Na4PtOS2 [#55] / r²SCAN / magnetic moment: 0.00 μB/atom
Sr4Ca6(O2)(PO4)6 [P-3] / r²SCAN / magnetic moment: 0.00 μB/atom
InPaO4 [P2/c] / r²SCAN / magnetic moment: 0.00 μB/atom
Zr4Sn3SiTe4 [P-42m] / r²SCAN / magnetic moment: 0.00 μB/atom
Tm3NiAl3Si2 [#189] / r²SCAN (remark: 4f moments left out) / magnetic moment: 0.00 μB/atom
Mg8Ni7Ru2Rh7In8 [#115] / r²SCAN / magnetic moment: 0.00 μB/atom
TmPtAs [#187] / revTPSS (remark: 4f moments left out) / magnetic moment: 0.00 μB/atom
LiCaPtIn [Cmc21] / r²SCAN / magnetic moment: 0.00 μB/atom
IrPd2Al2Bi [#129] / r²SCAN / magnetic moment: 0.00 μB/atom
Ru4Rh5 [I4/mmm] / r²SCAN / magnetic moment: 0.00 μB/atom
Ga5AlO9 [#147] / r²SCAN+rVV10 / magnetic moment: 0.00 μB/atom
NaMg8Hg22RuSe32 [#35] / r²SCAN+rVV10 (remark: the magnetic order is undecided) / magnetic moment: 0.02 μB/atom
Ti2RuO6 [#51] / r²SCAN / magnetic moment: 0.01 μB/atom
Ru2HfGa [#225] / r²SCAN / magnetic moment: 0.00 μB/atom
CaFeSnSb2(PO4)6 [#146] / r²SCAN+U (remark: the magnetic order is undecided) / magnetic moment: 0.11 μB/atom
ZnGa5HfN7 [#21] / r²SCAN / magnetic moment: 0.00 μB/atom